Calculated properties

lanthanum-doped tetragonal HfO<sub>2</sub> (space group P42/nmc) with La on 12.5% of its cation sites and compensating vacancies on 3.12% of its O sites, on a (001) polar-phase template at -2% epitaxial strain, in its own energetically favored orientation, one Hf<sub>28</sub>La<sub>4</sub>O<sub>62</sub> quasirandom configuration | HSE06 on r2SCAN+rVV10 geometries (remark: not checked against measurements; the tetragonal cell is distorted, and is tetragonal only on average) | calculated electronic band gap (counting any defect levels): 5.62 eV
baddeleyite-type HfO<sub>2</sub>, Au-on-Hf substitution, N↑ − N↓ equivalent to 1 μB at q = +2 and 0 μB at q = +1 | HSE06 | ΔQ (+2/+1): 2.99 amu^½ Å | largest single-atom relaxation between charge states +2 and +1: 0.14 Å
zinc-blende ZnTe, Cd-on-Zn substitution, defect charge q = 0, n<sub>def</sub> = 1 × 10^20 cm^-3, T = 300 K, RTA solution | HSE06 (partly with r2SCAN force constants) + T-matrix and Boltzmann transport (remark: the same calculation in r2SCAN missed its lab check; a lower structure may have been missed; this charge state may not be the stable one) | ν at 50% cumulative κ<sub>L</sub>: 0.92 THz | phonon mean free path Λ corresponding to a normalized cumulative thermal conductivity of 50%: 420 nm
amorphous SiO2 with 4.1 OH per nm², reaction O-H* + HfCp(NMe2)3 → O-Hf(C5H5)(NMe2)2* + HNMe2 (HfCp(NMe2)3 = (cyclopentadienyl)tris(dimethylamido)hafnium) at a full inhibitor layer of butyltrihydroxysilane (bound by Si(nBu)(OH)3 + H* → SiC4H11O2* + H2O; 2.8 per nm²), less one molecule per cell,, 1.45 nm² cell, gas at 10 Pa | transition-state theory on HSE06-D3(BJ)//r2SCAN+rVV10 (remark: not checked against measurements; one patch of a glass that a learned potential made; the slab has a lower form; with estimated vibrations) | log10 of the surface reaction rate constant relative to the adsorbed state, k in s⁻¹, T = 250 °C: 11.4